1. potassium yttrium titanium oxide (KYTi₂O₆) in C2/c: r²SCAN nearest-neighbour Ti–O distance 1.76 Å, nearest-neighbour Y–O distance 2.22 Å, nearest-neighbour K–O distance 2.78 Å